According to HSE06 hybrid DFT, Ga5PAs3Sb (R3m) has a theoretical max. energy gap near E$_F$ of 0.466 eV and a theoretical gap between the highest occupied and lowest unoccupied levels of 0.466 eV.

At the HSE06 hybrid DFT level, Zr substituting for Y in CaYCuTe3 (Cmcm) (1 in 6) shows a theoretical max. energy gap near E$_F$ of 0.770 eV and a theoretical gap between the highest occupied and lowest unoccupied levels of 0.000 eV.

At the PET-OMat-S (machine-learned potential) level, Sb substituting for Au in Au (Im-3m) (1 in 32) shows a substitution energy E$_{sub}$ of 0.40 eV.

According to r2SCAN meta-GGA, Hg$_{In}$ in Nb$_3$In (P4/mmm, #123) (on 1 of 8 sublattice sites) has a substitution energy E$_{sub}$ of 0.50 eV.

At the OFR2 level, a (010) film of MgPd$_3$P (thickness: approx. 8 Å, indexing: ordered cell) shows a vacuum work function of 4.43 eV.

According to MACE-MPA-0 (machine-learned potential), the (110) surface of rock-salt SnSe (Fm$\bar{3}$m, #225) (d$_{slab}$ = 6.3 Å) has a surface formation energy of 0.42 J/m2.

According to HSE06 hybrid DFT, Si substituting for Ge in BaIn4Ge2 (P42/mnm) (1 in 8) has a DOS near E$_F$ (about ±0.4 eV) of 0.417 states/eV per atom.

At the r2SCAN+rVV10 level, MgZnGe$_3$O$_8$ (Cm, #8) shows a theoretical max. energy gap near E$_F$ of 3.572 eV and a theoretical gap between the highest occupied and lowest unoccupied levels of 3.572 eV.

At the r2SCAN meta-GGA level, the (010) surface of Au$_5$Cu (Cmmm, #65) (d$_{slab}$ = 12.2 Å) shows a surface formation energy of 0.96 J/m2.

According to r2SCAN+D3(BJ), the (111) surface of L12 TaRh$_3$ (d$_{slab}$ = 17.8 Å) has a DOS near E$_F$ (about ±0.2 eV) of 0.690 states/eV per atom.

According to r2SCAN+SOC, the (11$\bar{2}$0) surface of Sc$_3$GeS$_2$ (P$\bar{3}$m1, #164) (d$_{slab}$ = 7.4 Å) has a vacuum work function of 3.68 eV.

According to DFT-LDA, Vac$_{N}^{0}$ (site 6 of 8) in InAl$_3$N$_4$ (Pm, #6) (periodic cell with 32 atoms) (remark: doubtful: the moment doesn't fit the electron count, so bands are partly filled on this k-mesh) has a total spin moment m$_s$ of the cell of 0.626 Bohr magnetons and a maximum spin magnetic moment on a single atom of 0.046 Bohr magnetons.